At the ωB97M-V//ωB97X-D3(BJ) level, the gas-phase bond fission of RuH(PF$_3$)$_3$ yielding Ru(PF$_3$)$_3$ + H (remark: not checked against measurements; a ground state's spin is unsure) shows a ΔE$_{diss}$(0 K) of 2.85 eV.
According to CCSD(T)//ωB97X-D3(BJ), the GeCl(NH$_2$) + NH$_2$ dissociation channel of the isolated GeCl(NH$_2$)$_2$ molecule (remark: not checked against measurements) has a ΔE$_{diss}$(0 K) of 1.43 eV.
At the ωB97M-V//ωB97X-D3(BJ) level, the gas-phase dissociation Ni(CO)2(PMe3) → Ni(CO)2 + PMe3 (remark: not checked against measurements) shows a ΔE$_{diss}$(0 K) of 1.47 eV.
According to ωB97M-V//ωB97X-D3(BJ), the SeCl + SiH$_3$ dissociation channel of the isolated Se(SiH$_3$)Cl molecule (remark: not checked against measurements) has a ΔE$_{diss}$(0 K) of 3.00 eV.